Calculated properties

the aqueous cleavage of the Si-N bond of Si(NH2)2F-NHSiH3 (a cluster model of silicon nitride) by water (helped by NH4⁺) (3 further explicit waters, etchant at 1 mol/L, associative path) was studied in PBE0-D3(BJ)/SMD//B3LYP-D4 (remark: this method missed its lab check), where its Gibbs energy of the reactant complex relative to the separated reactants (25 °C) equals 18.3 kJ/mol, its Gibbs energy of the first transition state relative to the separated reactants (Si-O forms, 25 °C) equals 41.6 kJ/mol, its Gibbs energy of the first intermediate relative to the separated reactants (adduct, 25 °C) equals 31.0 kJ/mol, its Gibbs energy of the second transition state relative to the separated reactants (H transfer, 25 °C) equals 35.5 kJ/mol, its Gibbs energy of the second intermediate relative to the separated reactants (adduct, 25 °C) equals 30.3 kJ/mol and its Gibbs energy of the third transition state relative to the separated reactants (2 H transfers, 25 °C) equals 30.7 kJ/mol. Within ωB97M-V/SMD//B3LYP-D4, the aqueous cleavage of the Si-H bond of Si(SiH3)3-H (a cluster model of silicon) by HF with H3O⁺ (3 further explicit waters, etchant at 1 mol/L, its parts already together, direct path with no adduct) (remark: this method missed its lab check) is found to have a Gibbs energy of the reactant complex relative to the separated reactants (25 °C) of 33.5 kJ/mol, a Gibbs energy of the transition state relative to the separated reactants (Si-F forms, Si-H breaks and 3 H transfers, 25 °C) of 113.8 kJ/mol and a Gibbs energy of the product complex relative to the separated reactants (25 °C) of -20.4 kJ/mol. the aqueous cleavage of the Si-O bond of Si(OH)3-OH by H2SO4 (3 further explicit waters, etchant at 1 mol/L, its parts already together, associative path) was studied in ωB97M-V/SMD//B3LYP-D4 (remark: this method missed its lab check), where its Gibbs energy of the reactant complex relative to the separated reactants (25 °C) equals 12.7 kJ/mol, its Gibbs energy of the first transition state relative to the separated reactants (Si-O forms and 2 H transfers, 25 °C) equals 50.1 kJ/mol, its Gibbs energy of the first intermediate relative to the separated reactants (adduct, 25 °C) equals 41.8 kJ/mol, its Gibbs energy of the second intermediate relative to the separated reactants (adduct, 25 °C) equals 43.3 kJ/mol, its Gibbs energy of the second transition state relative to the separated reactants (Si-O breaks, 25 °C) equals 45.6 kJ/mol and its Gibbs energy of the product complex relative to the separated reactants (25 °C) equals 20.8 kJ/mol. the reaction of H3O⁺(aq) with the Nb2O5 model cluster NbO(OH)2-ONbO(OH)2 that hydrolyzes the Nb–O bond (3 further explicit waters, etchant at 1 mol/L, hydrolysis) was studied in r2SCAN-D4/SMD//B3LYP-D4 (remark: this method missed its lab check; includes the metal's uptake of water; the metal may hold too few waters; forms with a further bridge, which can be much lower, were left out), where its Gibbs energy of the reactant complex relative to the separated reactants (25 °C) equals -14.5 kJ/mol and its Gibbs energy of the product complex relative to the separated reactants (25 °C) equals 31.2 kJ/mol.